Computed values

| Crystal | Case | Method | Remark | Apparent activation energy relative to the separated reactants [eV] | E<sub>TS</sub> − E<sub>IS</sub>, with the adsorbed state as initial state (IS) [eV] |
|---|---|---|---|---|---|
| a-SiO<sub>2</sub> slab with 4.1 surface OH per nm² | reaction O-H* + Hf(NMe2)4 → O-Hf(NMe2)3* + HNMe2 (Hf(NMe2)4 = tetrakis(dimethylamido)hafnium) at a full inhibitor layer of butyl(dimethylamino)dimethylsilane (bound by SiMe2(nBu)(NMe2) + H* → SiC6H15* + C2H7N; 2.1 per nm²), less one molecule per cell,, 1.45 nm² periodic slab model | optB88-vdW//r²SCAN+rVV10 | not checked against measurements; from a constrained structure, not a true saddle; one patch of a glass that a learned potential made; the slab has a lower form | -1.33 | 0.11 |